- CH$_{3}$CO* dissociation into CH$_{3}$* and CO* on Ir(100): optB88-vdW//rev-vdW-DF2 (remark: the same calculation in rev-vdW-DF2 missed its lab check) E$_{a}$ from the adsorbed reactant 1.32 eV
- the reaction Rh(CH2CHCHCH2)(Cp)* → Rh(CH2CHCHCH)(Cp)* + H* on Rh(111) precovered with 10.2 O per nm², 1.57 nm² cell: r2SCAN+rVV10//rev-vdW-DF2 (remark: the same calculation in rev-vdW-DF2 missed its lab check on clean surfaces' barriers; an adsorbate's ring lies on the surface, and has nearly left its metal; the slab's lower magnetic state isn't used) E$_{a}$ from the adsorbed reactant 1.95 eV
- the reaction Ru(Me-amd)2(CO)2* → Ru(Me-amd)(CO)2* + Me-amd* on Ru(10-15) precovered with 10.6 B per nm², 1.69 nm² cell, Me-amd: N,N'-dimethylacetamidinate: RPBE//rev-vdW-DF2 (remark: the surface itself rearranges; a bond is so stretched that an adsorbate may be little more than its pieces; the search may have missed a lower arrangement of the layer; only an estimate, as no saddle converged) E$_{a}$ from the adsorbed reactant 0.06 eV